Calculated properties

r2SCAN ΔSCF on r2SCAN+rVV10 geometries gives a surface Co atom (bonded to H and 9 Co, and to C of the adsorbate; 0.1 Å above the adsorbate-free surface's top heavy atom) beside intact adsorbed AlEt3 on bare (0001)-oriented cobalt surface (adsorbed at a surface density of 1.19 × 10¹⁴ per cm²) (remark: its lab check passed, but had no case like this; partly dissociated, with a bond stretched by over 18%; its calibration, in a metal, may not carry over; at best metastable, as a reacted form is lower; about the mean of a spin-split line) an EB(Co 2p3/2) (EF = 0, calibrated to one experimental line) of 778.32 eV.
PBEsol ΔSCF on r2SCAN+rVV10 geometries gives a surface Co atom (bonded to 7 Si, and to W of the adsorbate; 0.3 Å below the adsorbate-free surface's top heavy atom) beside reacted WCl6 (split into Cl5W (on Co and Si) and Cl (on Si)) on CoSi2(111) (bare, Si-Co-Si termination) (adsorbed at a surface density of 0.91 × 10¹⁴ per cm²) (remark: its lab check passed, but had no case like this; its calibration, in a metal, may not carry over; other products may be lower) an EB(Co 2p3/2) (EF = 0, calibrated to one experimental line) of 778.87 eV.
RPBE ΔSCF on r2SCAN+rVV10 geometries gives a Co atom (bonded to 3 C and N, and to 3 Cu of the surface) of intact adsorbed Co(CO)3(NO) on bare Cu(111) (coverage 1.14 per nm²) (remark: its lab check passed, but had no case like this; its calibration, in a metal, may not carry over; less sure for a transition metal in a compound) an EB(Co 2p3/2) (EF = 0, calibrated to one experimental line) of 779.63 eV.
PBEsol ΔSCF on r2SCAN+rVV10 geometries gives a Co atom (bonded to N and 3 C) of intact adsorbed Co(CO)3(NO) on hydroxylated monoclinic HfO2(-111), with 2.3 terminal OH and 2.3 bridging OH per nm² (coverage 0.76 per nm²) (remark: its lab check passed, but had no case like this; its calibration, in a metal, may not carry over; a bond of the surface opens; less sure for a transition metal in a compound) a Co 2p3/2 binding energy (referenced to the vacuum level of the adsorbate-free surface, calibrated to one measured line) of 785.87 eV.